DFT results

When the reaction Ni(CH2CHCH2)Cp(g) + 2 SiH3N(CH3)2(g) → NiSi2(s) + 2 CH3NCH2(g) + 4 C2H2(g) + 5 H2(g) is calculated with ωB97M-V with measured sublimation enthalpies and rev-vdW-DF2's formation energy of the solid (remark: this method missed its lab check), the reaction enthalpy at 298 K is 8.22 eV. When a Ga atom (bonded to 4 O; to 5 O without the defect; 3.46 Å from the defect) at interstitial H (charge +1; as a hydroxyl; nearest metals Zn at 2.5 Å, In at 2.5 Å, Zn at 2.7 Å, In at 2.8 Å and Ga at 3.5 Å) in amorphous In-Ga-Zn-O (In:Ga:Zn = 3:1:2) is calculated with r2SCAN (remark: such values missed their lab check; a learned potential made the glass; includes a lasting rearrangement of the glass), the ⁷¹Ga NMR quadrupolar coupling parameter C_Q is -13.3 MHz and the ηQ is 0.23. When the process HF + Al(OH)2(SbH2)(H2O) → AlF(OH)2(H2O) + SbH3 in the aqueous phase (undissociated molecules at 1 mol/L in pure water, no explicit solvent) is calculated with DLPNO-CCSD(T)/CBS//B3LYP-D4 plus ωB97M-V/SMD solvation (remark: checked against only a few measurements; the continuum hydrates HF too weakly), the reaction free energy at 25 °C is -141.2 kJ/mol. We ran ωB97M(2)//PBE0-D3(BJ) on the gas-phase reaction AlH2Et → AlH2 + Et (remark: not checked against measurements) and found that its BDE_298 is 325.3 kJ/mol. When cyclo[CH(SiI)CHCHCHCH]* → cyclo[CH(Si)CHCHCHCH]* + I* on the Sc/Si-terminated ScSi(010) surface (axes c < a < b) is calculated with harmonic transition-state theory on rev-vdW-DF2 (remark: this method missed its lab check on barriers; the program warned about an electronic state; the path may rise further; a lower path, on which other bonds change too, may exist; the barrier may be far too high, as the path may not begin at the reactant's lowest pose; only an estimate, as no saddle converged), the log10 of the reverse reaction rate per site in s⁻¹ at unit coverages and 300 °C is -8.9. We ran transition-state theory on r²SCAN+rVV10 (no better than guessing on published processes) on the initial uptake of MoCl5 with no inhibitor on bare NiSi(010), in the setting Pnma, whose b is the shortest axis versus amorphous SiO2 with 4.1 OH per nm² (precursor at 10 Pa) (remark: this method missed its lab check on sticking probabilities; first steps on ideal surfaces, not a film's selectivity; one patch of a glass that a learned potential made; the slab has a lower form; this approach missed its lab check on selectivity; uptake on NiSi(010) may be too high; uptake on SiO2 may be too low) and found that its decimal log of the ratio of uptake rates on NiSi(010) and on SiO2 at 250 °C is 1.0, its decimal log of the ratio of uptake rates on NiSi(010) and on SiO2 at 400 °C is 1.8 and its decimal log of the ratio of uptake rates on NiSi(010) and on SiO2 at 550 °C is 2.2. When a 6-atom Al cluster on bare TiN(100) (unreacted with the surface) is calculated with r²SCAN+rVV10 (remark: this method missed its lab check), the energy of the heaped or upright form less the flat-lying form is 0.66 eV. We ran RPBE//r²SCAN+rVV10 on the etch step *RuF5 + *F → RuF6(g) (the Ru is an adatom, and takes F from the terrace) on Ru(0001) + 1.0 F nm⁻² (terrace) (1.01 nm² cell) (remark: not checked against measurements; the open-shell product is less sure) and found that its reaction energy including product desorption is 3.90 eV and its E_des (from the most stable adsorbed form found) is 3.15 eV. We ran PBEsol on r²SCAN geometries on vacancy-mediated lithium diffusion in Ti2N (P42/mnm) (on Ti's site, paired with a vacancy of Ti, rich limits set by the pure elements or spontaneous vacancies, ignoring other compounds) (remark: the same calculation in r2SCAN missed its lab check; diffusion in real samples may be far faster) and found that its Ea for diffusion, equilibrium cv, Ti-rich is 6.13 eV and its Ea for diffusion, equilibrium cv, N-rich is 3.92 eV. We ran LC-ωPBE-D3(BJ)/SMD//B3LYP-D4 on the aqueous cleavage of the P-O bond of PO(OH)2-OSi(OH)3 (a cluster model of phosphosilicate glass) by OH⁻ (3 further explicit waters, etchant at 1 mol/L, direct path with no adduct) (remark: this method missed its lab check) and found that its ΔG‡ at 25 °C (maximum rise in G from the reactants or any prior minimum) is 138.3 kJ/mol and its log10 of the Eyring rate constant per bond (s⁻¹) at 25 °C and 1 M etchant is -11.4. When a carbon–hydrogen defect pair (C(O)–H(i)) in monoclinic HfO2 (P21/c) (charge 0, spin 1/2, on the O site with 3 Hf at a mean 2.08 Å, about C1 symmetry, nucleus: O with 4 Hf at 2.16 to 2.28 Å, 2.88 Å from the atom with the most spin) is calculated with r²SCAN on HSE06 geometries (remark: this charge is never the stable one), the Voronoi spin population of the atom is 0.024 electrons. We ran LC-ωPBE-D3(BJ)/SMD//B3LYP-D4 with no outer waters on the aqueous conversion of [Ru(C3H6NO2)(H2O)4]²⁺ (octahedral, doublet, ligand bound by 1 amine N and 1 carboxyl O) to [Ru(C3H7NO2)(OH)(H2O)4]²⁺ (octahedral, doublet, ligand bound by 1 carboxyl O, protonated at amine N) (balanced by liquid water; ligand, in any protonation state: L-alaninate) (remark: not checked against measurements) and found that its ΔG° at 25 °C is 31.3 kJ/mol. We ran r²SCAN-D4/SMD//B3LYP-D4 on Si nitride Si-N bond cleavage by F⁻ (Si(NH2)F2-NH2 cluster, water as solvent) (3 further explicit waters, etchant at 1 mol/L, an alternative to the lowest path found, associative path) (remark: this method missed its lab check; ωB97M-V's Si-N barriers are far below those from measured etch rates) and found that its ΔG‡ at 25 °C (maximum rise in G from the reactants or any prior minimum) is 46.5 kJ/mol. When the gas-phase dissociative ionization e⁻ + HfF4(SMe2) → HfF3(SMe2) + F⁺ + 2 e⁻ is calculated with r²SCAN-D4//ωB97X-D3(BJ) (remark: not checked against measurements), the thermochemical onset at 0 K is 24.49 eV. We ran HISS on self-trapped holes (a peroxide at charge +2) in amorphous In-Ga-Zn oxide (In:Ga:Zn = 2:1:1) (on atoms within a few Å of an O site at the top of the valence band, originally bonded to Ga at 1.84 Å, Zn at 1.87 Å, Zn at 1.89 Å, Fermi level at the conduction band minimum, against the perfect film) (remark: a learned potential made the glass; not checked against measurements, and a related check on crystals missed; one site in one model) and found that its E_form, charge state +2 is 3.50 eV. We ran PBEsol on adsorbed atomic O on the (111) surface of Ni (Fm-3m) (unreconstructed, with the A step (close-packed, with a square microfacet), on the vicinal (557) surface with terraces 12.0 Å wide, one O per 7.3 Å of step, with O at the step, bonded to 1 Ni of the step's edge) and found that its magnetic moment on the O atom is 0.5 μ_B. We ran scalar-relativistic r²SCAN on an isolated neutral Nb–Pt atom pair (lowest electronic state found, spin-unrestricted) and found that its excess of α over β electrons at an interatomic distance of 0.8 Å is 3, its excess of α over β electrons at an interatomic distance of 0.9 Å is 3, its excess of α over β electrons at an interatomic distance of 1 Å is 3, its excess of α over β electrons at an interatomic distance of 1.1 Å is 3, its excess of α over β electrons at an interatomic distance of 1.2 Å is 3 and its excess of α over β electrons at an interatomic distance of 1.3 Å is 3. When Ge (Fd-3m) (in compression along [110], other stresses relaxed) is calculated with r2SCAN, the transverse strain along [001] at 0.8% compressive strain is 0.3 %, the transverse strain along [001] at 2% compressive strain is 0.7 %, the transverse strain along [001] at 4% compressive strain is 1.3 %, the transverse strain along [001] at 6% compressive strain is 1.9 %, the transverse strain along [001] at 8% compressive strain is 2.8 % and the transverse strain along [001] at 10% compressive strain is 3.5 %. When the aqueous cleavage of the Si-O bond of Si(CH2SiH3)(OH)2-OSiH3 (a cluster model of a low-k film or a silane's monolayer) by HF with H3O⁺ (3 further explicit waters, etchant at 1 mol/L, its parts already together, associative path) is calculated with ωB97M-V/C-PCM//B3LYP-D4 (remark: this method missed its lab check; the change with temperature is unreliable), the base-10 logarithm of the per-bond Eyring rate in s⁻¹ at 80 °C and a pre-associated etchant concentration of 1 mol L⁻¹ is 1.5. We ran r2SCAN on an In atom (bonded to 5 O; to 6 O without the defect; 2.29 Å from the defect) at an O vacancy (charge 0; the missing O was bonded to 2 In and 1 Zn; nearest metals Zn at 1.7 Å, In at 1.8 Å, In at 2.3 Å, Ga at 3.2 Å and Ga at 3.2 Å) in amorphous InGaZnO4 generated with a cooling rate of 270 K/ps (remark: such values missed their lab check, which had only other elements; a learned potential made the glass) and found that its nuclear quadrupole interaction constant C_Q(¹¹⁵In) is 198 MHz and its ηQ is 0.43. When the ionizing electron–Co(SiH3)(CO)4 collision in the gas phase that yields the Co(CO)4 cation, a neutral SiH3 fragment and 2 free electrons is calculated with r²SCAN-D4//ωB97X-D3(BJ) (remark: not checked against measurements; the double hybrid and the other functionals disagree; a ground state's spin is unsure), the thermochemical onset at 0 K is 10.60 eV. When the reaction C=C + HF → C(F)-CH of one molecule with one C=C bond in a-C:H with 36 at.% H (modeled as C96H54) (lowest found in a search over such bonds) is calculated with r²SCAN+rVV10 (remark: this method missed its lab check on reaction energies; the glass is a bond-switching model), the net reaction energy E_rxn (reference: molecule in vacuum and empty glass matrix, negative values favorable) is -1.34 eV. We ran r²SCAN+rVV10 on a single Rh adatom on Ti(0001) (remark: this method missed its lab check on metal adatoms) and found that its Ead, free-atom reference (negative for exothermic adsorption) is -6.310 eV. We ran r²SCAN+rVV10 on the reaction Si-CH3 + NH3 → Si-NH2 + CH4 of one molecule with one Si-CH3 bond in organosilicate glass (SiCOH) with two methyl groups to three Si (modelled as Si27C18O45H54) (at one 1.83 Å bond picked as typical, with the attacked Si bonded to 3 O and 1 C, and the leaving C to 3 H and 1 Si at angles of 108°, 111° and 113° to the bond, at the transition state) (remark: the glass is a bond-switching model) and found that its imaginary frequency (rest of the glass fixed) is 1191 cm-1, its d(Si–C) between the attacked and leaving atoms is 2.22 Å, its separation between the Si under attack and the incoming molecule's N is 1.86 Å, its internuclear distance r from the transferred H to the N of the attacking molecule is 1.38 Å and its distance of the transferred hydrogen atom from the leaving carbon atom is 1.31 Å.